Computed values

| Compound | Space group | Functional | Logarithmic average phonon frequency ω$_{log}$ in r2SCAN [meV] | λ⟨ω²⟩ [meV²] |
|---|---|---|---|---|
| Cu$_{3}$Zn$_{4}$Ga | P$\bar{6}$m2 | r2SCAN | 15.2 | 84 |